First-principles data

HSE06-D3(BJ)//r²SCAN+rVV10 with a CCSD(T) cluster correction run on dried amorphous SiO2, with strained, exposed Si and 1.4 free OH per nm², reaction O-H* + Si2Cl6 → O-Si(SiCl3)Cl2* + HCl (first ligand exchange; SiCl3 = trichlorosilyl), 1.45 nm² cell (remark: r2SCAN+rVV10 missed its lab check on barriers; one patch of a glass that a learned potential made) finished: energy of the transition state with respect to the infinitely separated reactants = 0.13 eV, transition-state energy relative to the adsorbed products = 0.84 eV